First-principles data

With PBEsol on HSE06 geometries, we obtain for a titanium–oxygen defect pair (Ti_In–Oᵢ) in bixbyite indium oxide (charge 0, spin 1/2, on the In site with 6 O at a mean 2.19 Å, about C1 symmetry, nucleus: In with 6 O at 2.13 to 2.21 Å, 2.15 Å from the atom with the most spin) (remark: this charge is never the stable one; the isotropic part lacks core polarization) a ¹¹⁵In isotropic hyperfine constant of -28.8 MHz and an anisotropic ¹¹⁵In hyperfine interaction constant b (A∥ = a + 2b) of -0.66 MHz.
With HSE06, we obtain for Sn on In's site next to a vacancy of In in InGaZnO4 [P2/m] (Ga and Zn ordered in rows, charge -1, spin 1/2, on the In site with 6 O at a mean 2.19 Å and the In site with 6 O at a mean 2.19 Å, about C1 symmetry, nucleus: In with 6 O at 2.09 to 2.26 Å, 2.23 Å from the atom with the most spin) (remark: the isotropic part lacks core polarization) a ¹¹⁵In isotropic hyperfine constant of -78.6 MHz and an anisotropic ¹¹⁵In hyperfine interaction constant b (A∥ = a + 2b) of -2.15 MHz.